Computed values

Q: What does optB88-vdW//r²SCAN+rVV10 give for the reaction [C4H9S]* + Zr(NMe2)4 → NMe2* + [C4H9S]Zr(NMe2)3 (Zr(NMe2)4 = tetrakis(dimethylamido)zirconium) at a full inhibitor layer of butanethiol (bound by BuSH → C4H9S* + ½ H2; 6.1 per nm²), less one molecule per cell, on clean Cu(111) (1.48 nm² cell) (remark: not checked against measurements; a surface atom is drawn up, over an unknown barrier; the separated products may be too high)?
A: The energy of the separated products relative to the separated reactants is 1.69 eV.

Q: What does rev-vdW-DF2 give for Si_W in free-standing monolayer WSi2N4 (remark: not checked against measurements)?
A: The formation energy when neutral (from diamond-structure Si and bcc W) is 4.47 eV.

Q: What does HSE06-D3//r²SCAN+rVV10 give for SiMe3(NH2) adsorbed on α-cristobalite SiO2(101) with 4.9 single silanols per nm² (coverage 0.61 per nm², intact) (remark: the same calculation in r2SCAN+rVV10 missed its lab check)?
A: The electronic adsorption energy ΔE_ads, exothermic negative is -0.93 eV.

Q: What does HSE06 on r²SCAN geometries give for an In atom (bonded to 5 O; 2.87 Å from the defect) at interstitial H (charge +1; as a hydroxyl; nearest metals Zn at 2.4 Å, Zn at 2.4 Å, Ga at 2.7 Å, In at 2.9 Å and Zn at 3.4 Å) in low-density amorphous InGaZnO4 (4.75 g/cm³) (remark: such values missed their lab check, which had only other elements; a learned potential made the glass; the sign means little, as η is near 1)?
A: The C_Q(¹¹⁵In) is 180 MHz.

Task: estimate the rev-vdW-DF2 result for the PtSe2 (top)/GaSe (bottom) bilayer with antiparallel orientation and AbbA BaC stacking (sites lettered from the bottom, anions in capitals, strained to a common lattice) (remark: not checked against measurements).
Answer: electrostatic potential offset between vacuum plateaus (top minus bottom) -126.7 mV, wavenumber of the rigid-layer shear mode 12.7 cm⁻¹ and interlayer breathing mode frequency in the rigid-layer approximation 25.8 cm⁻¹

Q: What does RPBE + defect scattering theory give for the point defect Co_Ti in TiSi2 (titanium disilicide) in Fddd (with a the shortest axis and c the longest) (remark: not checked against measurements)?
A: The Tr(Δρ_0)/(3c) (c → 0) is 36.1 μΩ cm per at.%.

Task: estimate the r²SCAN+rVV10 result for HfO2 in the monoclinic P21/c structure with 3.12% O-site vacancies, uncompensated (clamped to the polar phase's (111) plane at -2% biaxial strain, in its own lowest orientation, Hf32O62 cell) (remark: the monoclinic phase is strongly distorted).
Answer: volume per cation site 33.99 Å³ and average in-plane normal stress, (σ_1 + σ_2)/2, tension positive -3.1 GPa

Task: estimate the optB88-vdW//rev-vdW-DF2 result for CH4 adsorbed on Mo(321) with an C precoverage of 5.4 nm⁻² (1.11 nm² cell) (remark: the same calculation in rev-vdW-DF2 missed its lab check on clean surfaces; the surface itself rearranges; the layer rearranges into a lower form than its reference; the layer has a lower arrangement that the search missed).
Answer: adsorbate binding energy (negative = attractive) -0.45 eV

Task: estimate the B2GP-PLYP-D3(BJ)//ωB97X-D3(BJ) result for cleavage of the NiBr–Cl bond in gas-phase NiClBr (remark: not checked against measurements).
Answer: bond dissociation energy at 0 K 3.18 eV

Q: What does r²SCAN on HSE06 geometries give for Mn on Si's site in β-Si3N4 in P63/m (charge -2, spin 5/2, about Cs symmetry, nucleus: Mn with 4 N at 1.97 to 1.99 Å, part of the defect and with the most spin)?
A: The net spin within the atom's Voronoi cell is 4.381 electrons.

Q: What does ωB97M-V//ωB97X-D3(BJ) give for the gas-phase dissociative electron attachment e⁻ + TaCl4(acac) → TaCl3(acac) + Cl⁻ (acac: acetylacetonato) (remark: not checked against measurements)?
A: The thermochemical threshold at 0 K is 0.28 eV.

Task: estimate the PBE0-D3(BJ) on r²SCAN+rVV10 geometries result for the reaction Si-CH3 + HF → Si-F + CH4 of one molecule with one Si-CH3 bond in organosilicate glass (SiCOH) with two methyl groups to three Si (modelled as Si27C18O45H54) (at one 1.83 Å bond picked as typical, with the attacked Si bonded to 3 O and 1 C, and the leaving C to 3 H and 1 Si at angles of 110°, 110° and 113° to the bond) (remark: not checked against measurements; the glass is a bond-switching model).
Answer: ΔE(free molecule + empty glass → pre-reaction complex) -0.43 eV

Task: estimate the r²SCAN+rVV10//rev-vdW-DF2 result for CH3CHCH2(a) → CH2CHCH2(a) + H(a) on NiAl(110)-Al/Ni (remark: the same calculation in rev-vdW-DF2 missed its lab check).
Answer: forward activation barrier from the adsorbed reactant 1.09 eV and E_TS relative to the gas-phase reactant 0.54 eV

Q: What does B2GP-PLYP-D3(BJ)//ωB97X-D3(BJ) give for the ionizing collision of an electron with a free SnBr2 molecule producing SnBr + Br⁺ + 2e (remark: not checked against measurements)?
A: The thermochemical threshold at 0 K is 15.03 eV.

Q: What does HSE06 ΔSCF on r²SCAN+rVV10 geometries give for a C atom (in C12H33HfN4; bonded to 3 H and C; 3.8 Å above the adsorbate-free surface's top heavy atom; one of 3 alike) of reacted Hf(NEtMe)4 (turned into C12H33HfN4 (with H from the slab, on O)) on a-Al2O3 functionalized with OH at 7.2 groups/nm² (coverage 0.45 per nm²) (remark: not checked against measurements; one small patch, and a learned potential made the glass; the surface is metastable, as it has a lower form; other products may be lower)?
A: The BE(C 1s) − BE(C 1s of C bonded to 3 H and one C in Hf(NEtMe)4 gas) is 0.00 eV.

Task: estimate the transition-state theory on PBE0-D3(BJ) result for the gas-phase reaction Ta(NtBu)H(NEt2)2 → Ta(NtBu)(NEt2) + HNEt2 (remark: not checked against measurements; the saddle lies below the separated products).
Answer: log10[k∞(200 °C)/s⁻¹] -16.7, log10[k∞(300 °C)/s⁻¹] -10.3 and log10[k∞(400 °C)/s⁻¹] -5.8